Calculated properties

## InAlPSb (P3m1), (11-20) surface, 8.6 Å film
PBE results
calculated lowest direct bandgap: 1.212 eV

## ordered W<sub>0.25</sub>Mo<sub>0.75</sub>Se<sub>0.25</sub>Te<sub>1.75</sub> (P3m1), substitutional Cr on the Mo site (site 3 of 3), substituted fraction x = 1/12
r²SCAN+rVV10 results
remark: doubtful
lattice parameter c: 28.12 angstrom

## β-Si<sub>3</sub>N<sub>4</sub> (P6<sub>3</sub>/m), substitutional C on the N site (site 1 of 2), substituted fraction x = 1/16
HSE06@PBE results
calculated widest band gap in the vicinity of the Fermi level: 2.495 eV
calculated energy separation between the highest filled and lowest empty states: 1.674 eV
total spin magnetic moment of the cell: 1 μ_B
max. atomic spin moment m<sub>s</sub>: 0.227 μ_B
measured: undoped Si3N4 (amorphous): band gap = 5.0 eV (stoichiometric)

## BiSbSe<sub>3</sub> (R3m), 2D sheet, 3-layer stack
PBE results
calculated lowest direct bandgap: 0.279 eV

## Nb5TeSeS2 (No. 8)
LAK results
near-Fermi-level density of states (DOS, window half-width ≈ 0.4 eV): 0.480 states/eV per atom

## BiSbTe3 (P1)
PBE+D3(BJ) results
cell parameter a: 4.327 angstrom
unit-cell parameter b: 10.33 angstrom
lattice parameter c: 11.46 angstrom

## PbLi<sub>3</sub>KO<sub>4</sub> (P-1)
r²SCAN results
E<sub>form</sub>: -1.68 eV per atom

## Al<sub>4</sub>Sc<sub>4</sub>InYN<sub>10</sub> (P-1)
PET-OMAD-S (machine-learned potential) results
average volume per atom: 10.5 Å³ per atom